Formula  Space group  System  Theory  Remark  E_form [eV]
Cu2MgGeSe4  I-42m, #121  neutral Cu-site vacancy, 32-atom cell, from the pure elements  AM05  doubtful: it includes the strain energy of another functional's geometry  0.40
GaNiPdTi  F-43m, #216  neutral Pd-site vacancy, 32-atom cell, from the pure elements  PET-OMat-S (machine-learned potential)  -  1.09
AgIr3Sr2Ge4  C222, #21  neutral Ir-site vacancy (4-fold site), 30-atom cell, from the pure elements  DFT-HSE06  doubtful: it includes the strain energy of another functional's geometry  0.68
Ga2CuTi6  P-62m, #189  neutral Ga-site vacancy, 27-atom cell, from the pure elements  DFT-HSE06  doubtful: it includes the strain energy of another functional's geometry  3.13